First-principles data

melt-quenched amorphous 46La$_2$O$_3$·54HfO$_2$ by r2SCAN meta-GGA (remark: a learned potential made the glass) => static relative permittivity 24.1
melt-quenched amorphous (ZnO)$_{0.773}$(In$_2$O$_3$)$_{0.227}$ by r2SCAN+rVV10 (remark: a learned potential made the glass) => mass density (ρ) 6.089 g/cc, Young's modulus of elasticity 97.6 GPa, average coordination number of the cations 4.58, average bond length 2.054 Å, formation energy -1.62 eV/atom
melt-quenched amorphous In$_{11}$Ge$_{26}$Se$_{63}$ by r2SCAN with HSE06's shift (remark: a learned potential made the glass; this method failed a lab check: Tauc gap, between like materials) => theoretical Tauc gap 1.48 eV
melt-quenched amorphous Ga$_{11}$Ge$_{31}$Se$_{50}$S$_8$ by r2SCAN meta-GGA (remark: a learned potential made the glass) => static relative permittivity 14.1
melt-quenched amorphous 25.9Nb$_2$O$_5$·50.3WO$_3$·14La$_2$O$_3$·9.8SiO$_2$ by r2SCAN+rVV10 (remark: a learned potential made the glass) => average coordination number of the cations 5.63, average bond length 2.057 Å, formation energy -2.77 eV/atom
amorphous Si65Al21Zr14 oxynitride with 51% N by r2SCAN+rVV10 (remark: a learned potential made the glass) => mass density (ρ) 3.357 g/cc, Young's modulus of elasticity 171 GPa, average coordination number of the cations 4.33, average bond length 1.821 Å, formation energy -2.07 eV/atom
melt-quenched amorphous 35.1Y$_2$O$_3$·64.9ZrO$_2$ by r2SCAN meta-GGA (remark: a learned potential made the glass) => static relative permittivity 20.6
melt-quenched amorphous (SnO$_2$)$_{0.742}$(In$_2$O$_3$)$_{0.258}$ by r2SCAN with HSE06's shift (remark: a learned potential made the glass) => theoretical Tauc gap 2.15 eV, n (λ = 633 nm) 2.092
melt-quenched amorphous 70.6HfO$_2$·17.6La$_2$O$_3$·11.8SiO$_2$ by r2SCAN+rVV10 (remark: a learned potential made the glass) => mass density (ρ) 7.747 g/cc, Young's modulus of elasticity 115 GPa, average coordination number of the cations 6.33, average bond length 2.205 Å, formation energy -3.70 eV/atom
melt-quenched amorphous Si$_{38}$N$_{27}$H$_{35}$ (at.%, density 2.098 g/cm³) by r2SCAN with HSE06's shift (remark: a learned potential made the glass; this method failed a lab check: refractive index) => n (λ = 633 nm) 2.209
melt-quenched amorphous Hf$_{0.5}$Y$_{0.39}$Si$_{0.11}$O$_{1.475}$N$_{0.22}$ by r2SCAN meta-GGA (remark: a learned potential made the glass) => static relative permittivity 17.7
melt-quenched amorphous 85.7SiO$_2$·8B$_2$O$_3$·6.3Al$_2$O$_3$ by r2SCAN meta-GGA (remark: a learned potential made the glass) => static relative permittivity 3.99
melt-quenched amorphous Hf$_{0.88}$Sr$_{0.12}$O$_{0.92}$N$_{0.64}$ by r2SCAN meta-GGA (remark: a learned potential made the glass) => static relative permittivity 21.5
melt-quenched amorphous Si$_{66}$N$_{34}$ (density 2.338 g/cm³) by r2SCAN meta-GGA (remark: a learned potential made the glass) => static relative permittivity 12.5
amorphous Ta50Zr37W13 oxide by r2SCAN+rVV10 (remark: a learned potential made the glass) => mass density (ρ) 6.766 g/cc, Young's modulus of elasticity 101 GPa, average coordination number of the cations 5.85, average bond length 2.018 Å, formation energy -3.10 eV/atom
a-Co$_{56}$Y$_9$Si$_9$B$_{26}$ by r2SCAN meta-GGA (remark: a learned potential made the glass) => mass density (ρ) 6.983 g/cc, mean coordination number (MCN) 11.2, average bond length 2.457 Å, formation energy -0.158 eV/atom
melt-quenched amorphous Hf$_{0.92}$Si$_{0.08}$O$_{1.66}$N$_{0.226}$ by r2SCAN meta-GGA (remark: a learned potential made the glass) => static relative permittivity 19.3
melt-quenched amorphous 37.6Al$_2$O$_3$·34MgO·24.1CaO·4.3B$_2$O$_3$ by r2SCAN+rVV10 (remark: a learned potential made the glass) => mass density (ρ) 2.938 g/cc, Young's modulus of elasticity 116 GPa, average coordination number of the cations 4.64, average bond length 1.964 Å, formation energy -3.14 eV/atom
melt-quenched amorphous 62SiO$_2$·29CaO·9ZrO$_2$ by r2SCAN+rVV10 (remark: a learned potential made the glass) => mass density (ρ) 2.792 g/cc, Young's modulus of elasticity 68.7 GPa, average coordination number of the cations 4.72, average bond length 1.957 Å, formation energy -3.15 eV/atom
melt-quenched amorphous Ge$_{26}$Te$_{49}$S$_{25}$ by r2SCAN meta-GGA (remark: a learned potential made the glass) => static relative permittivity 16.8
melt-quenched amorphous 84.4HfO$_2$·11.5TiO$_2$·4.2La$_2$O$_3$ by r2SCAN+rVV10 (remark: a learned potential made the glass) => mass density (ρ) 8.562 g/cc, Young's modulus of elasticity 140 GPa, average coordination number of the cations 6.43, average bond length 2.132 Å, formation energy -3.69 eV/atom
melt-quenched amorphous 57.1HfO$_2$·21.4Al$_2$O$_3$·12.1Sc$_2$O$_3$·9.3Y$_2$O$_3$ by r2SCAN+rVV10 (remark: a learned potential made the glass) => mass density (ρ) 6.445 g/cc, Young's modulus of elasticity 138 GPa, average coordination number of the cations 5.78, average bond length 2.061 Å, formation energy -3.62 eV/atom
melt-quenched amorphous B$_{0.6}$Si$_{0.4}$O$_{1.344}$N$_{0.237}$ by r2SCAN+rVV10 (remark: a learned potential made the glass) => mass density (ρ) 2.067 g/cc, Young's modulus of elasticity 45.1 GPa, average coordination number of the cations 3.36, average bond length 1.507 Å, formation energy -2.39 eV/atom
amorphous Sn52Zn27Ge21 oxide by r2SCAN+rVV10 (remark: a learned potential made the glass) => mass density (ρ) 5.839 g/cc, Young's modulus of elasticity 104 GPa, average coordination number of the cations 5.24, average bond length 2.006 Å, formation energy -1.70 eV/atom